DFT results

When Zn-site Sc in ZnInGaO4 [R3m] (single-mode RTA at T = 300 K, ordered approximant, net defect charge +1 e, 1×10²⁶ defects/m³, e-ph scattering omitted) is calculated with HSE06 (partly with r2SCAN force constants) + T-matrix and Boltzmann transport (remark: the same calculation in r2SCAN missed its lab check on dopants that give free carriers; the defect's scattering is probably a little low; the real, disordered material conducts heat much less well), the vibrational frequency below which modes carry 50% of the phonon heat flux is 1.8 THz and the phonon MFP Λ at κ_cum/κ_L = 50% is 180 nm.
We ran LAK on Y3Ni7B2 [P63/mmc] (r²SCAN geometry) and found that its ballistic-limit conductance per cross-sectional area, current crossing the (0001) plane is 0.431 ×10¹⁵ S/m², its ballistic-limit conductance per cross-sectional area, current crossing the (10-10) plane is 0.351 ×10¹⁵ S/m², its ballistic-limit conductance per cross-sectional area, current crossing the (11-20) plane is 0.356 ×10¹⁵ S/m² and its ballistic-limit conductance per cross-sectional area, current crossing the (10-11) plane is 0.372 ×10¹⁵ S/m².
When H atom transfer from adsorbed SiH3 to the Si-terminated NbSi2(10-12) surface, leaving SiH2* is calculated with rev-vdW-DF2 (remark: not checked against measurements), the reaction energy for separately adsorbed reactants and products is -0.40 eV.
We ran r2SCAN ΔSCF on an O atom (neighbours In at 2.04 Å (which has 4 O), In at 2.07 Å (5 O), In at 2.15 Å (5 O); 2.58 Å from the defect) at an O vacancy holding one H (charge +1; as H on metal; the missing O was bonded to 3 In; nearest metals In at 2.0 Å, In at 2.3 Å, In at 2.4 Å, In at 3.1 Å and In at 3.6 Å) in a-In–Ga–Zn–O with cation ratio In:Ga:Zn = 10:1:1 (remark: not checked against measurements; a learned potential made the glass; without the cell's charged background, about 0.2 eV higher per unit of positive charge) and found that its O 1s BE shift vs. mean O BE of the defect-free film is 0.47 eV.
When MoCl5 adsorbed on a full inhibitor layer of 1,3-dimethylimidazol-2-ylidene (bound by IMe → C5H7N2* + ½ H2; 3.4 per nm²), less one molecule per cell, on bare TiN(100) surface (1.78 nm² supercell, gas pressure 10 Pa) is calculated with transition-state theory on optB88-vdW//r2SCAN+rVV10 (remark: not checked against measurements; its electronic state is in doubt; with estimated vibrations), the log10 of the equilibrium fractional coverage by the intact molecule at 400 °C, ignoring reactions is 0.0.
When a C dangling bond (backed by three Si) with added NH2 near the interface of SiO2 on the polar faces of 4H-SiC (at a depth of 0.9 Å in 4H-SiC, measured from interface 2 between its C face (000-1) and SiO2) is calculated with hybrid DFT (HSE06) (remark: one site in one model; the site was built around H, so may be tight; a lower structure may be missing; not checked against measurements), the passivation reaction energy (negative if exothermic) exchanging atoms with N2 molecules and H2 molecules (Fermi level at mid-gap of 4H-SiC) is -1.32 eV and the passivation reaction energy (negative if exothermic) from NH3, releasing 1/2 H2 (Fermi level at mid-gap of 4H-SiC) is -0.21 eV.
We ran ωB97M-V//r2SCAN+rVV10 on the reaction O-H* + HfCpCl3 → O-HfCl3* + CpH (HfCpCl3 = trichloro(cyclopentadienyl)hafnium) on amorphous SiO2 with 4.1 OH per nm² (1.45 nm² cell) (remark: not checked against measurements; includes a surface proton's move; one patch of a glass that a learned potential made; the reference surface relaxed to a lower form; the slab has a lower form) and found that its ΔE_r for forming the adsorbed products from the non-interacting reactants is -1.23 eV, its reaction energy to the fully separated products, referenced to the separated reactants is -0.45 eV and its energy cost of desorbing the volatile by-product is 0.78 eV.
We ran DFT (r2SCAN) on a complex of O-site N and the H interstitial in monoclinic ZrO2 (charge 0, at a 3-fold site of O, C1 symmetry, local vibrational mode: the 2nd highest of 2, a bend or wag of H across its bond to N) and found that its fraction of the mode's kinetic energy localized on the defect's H atom is 0.79 and its fraction of the mode's kinetic energy localized on the defect's N atom is 0.15.
We ran PBE0-D3(BJ)/SMD//B3LYP-D4 on the oxidation of the Ge–Si linkage in the SiGe model compound Ge(SiH3)(OH)2–SiH3 with AcOOH in H2O (stepwise oxidation mechanism, 3 additional explicit waters, etchant concentration 1 mol/L) (remark: this method missed its lab check) and found that its product-complex free energy at 25 °C, referenced to the free reactants is -427.3 kJ mol⁻¹.
We ran LAK on r2SCAN geometries on an H atom (neighbours Ga at 1.65 Å (which has 4 O), In at 2.04 Å (5 O); nearest O at 2.53 and 2.54 Å) at an O vacancy holding one H (charge 0; as H on metal; the missing O was bonded to 1 In and 3 Ga; nearest metals Ga at 1.9 Å, Ga at 2.1 Å, In at 2.3 Å, Ga at 2.3 Å and In at 3.5 Å) in a-InGaO (In:Ga = 1:5) (remark: not checked against measurements; a learned potential made the glass; it may ionize in a larger cell; this form is never the stable one in HSE06) and found that its one-third of the trace of the ¹H hyperfine tensor is 53.2 MHz, its smallest-magnitude eigenvalue of the ¹H hyperfine matrix is 50.0 MHz, its ¹H hyperfine coupling tensor principal component (intermediate in magnitude) is 51.4 MHz and its principal value of A(¹H) with the largest magnitude is 58.3 MHz.
We ran RPBE//rev-vdW-DF2 on SiH3OC(CH3)(CHC(CH3)(O)) adsorbed on the Ru (10-11) facet (remark: the same calculation in rev-vdW-DF2 missed its lab check; a lower, chelated state may have been missed; some starts fell apart, so it may be short-lived) and found that its adsorbate binding energy (negative = attractive) is -0.16 eV and its reaction energy of formation from gaseous CH4, H2O, SiH4 and H2 is 6.04 eV.
When wurtzite AlN co-doped with Ga (4.17% of cation sites) and La (4.17% of cation sites) (fully relaxed, single Al44Ga2La2N48 SQS, single domain) is calculated with DFT (r2SCAN) (remark: the same calculation in r2SCAN+rVV10 missed its lab check), the piezoelectric coefficient d33 is 5.3 pm/V, the piezoelectric coefficient d31 is -2.2 pm/V, the piezoelectric coefficient d15 is -3.8 pm/V and the thin-film piezoelectric coefficient d33,f along c, substrate-clamped is 3.97 pm/V.
When an initially adsorbate-free β-Ga2O3(010) surface in a rearranged configuration, at an adsorbed HCl loading of 2.9/nm² (1.37 nm² supercell) is calculated with r2SCAN+rVV10, the number of cleaved back bonds in the supercell is 0.0.
We ran ωB97M-V//PBE0-D3(BJ) on the gas-phase reaction WEt6 + NH3 → WEt5(NH2) + C2H6 (remark: not checked against measurements) and found that its 298 K reaction enthalpy is -108.4 kJ mol⁻¹, its Gibbs free energy change of the reaction at 298 K and 1 bar is -106 kJ mol⁻¹, its Gibbs free energy change of the reaction at 500 K and 1 bar is -105 kJ mol⁻¹ and its Gibbs free energy change of the reaction at 700 K and 1 bar is -105 kJ mol⁻¹.
When the reaction Si2H6* → SiH3SiH2* + H* on Mo/Si-terminated tetragonal MoSi2(110) is calculated with harmonic transition-state theory on r2SCAN+rVV10//rev-vdW-DF2 (remark: the same calculation in rev-vdW-DF2 missed its lab check on barriers; an adsorbate has partly split; it probably has a faster way to split), the base-10 logarithm of the forward reaction rate constant in s⁻¹ at 200 °C is 3.7, the base-10 logarithm of the forward reaction rate constant in s⁻¹ at 300 °C is 5.4, the base-10 logarithm of the forward reaction rate constant in s⁻¹ at 400 °C is 6.6 and the log10 of the reverse rate coefficient in s⁻¹ per surface site at 300 °C, for unit coverages of the reacting species is 1.7.
When the 60 Zn atoms in a-GaZnO (Ga:Zn = 1:5) (quenched, defect-free, sample ID 1) is calculated with HSE06 on r2SCAN geometries (remark: such values missed their lab check; a learned potential made the glass), the mean absolute C_Q(⁶⁷Zn) (all sites) is 23.0 MHz, the mean abs(C_Q) of ⁶⁷Zn (3 sites, Zn–O CN = 3) is 52.6 MHz, the mean abs(C_Q) of ⁶⁷Zn (54 sites, Zn–O CN = 4) is 21.5 MHz and the mean abs(C_Q) of ⁶⁷Zn (3 sites, Zn–O CN = 5) is 20.7 MHz.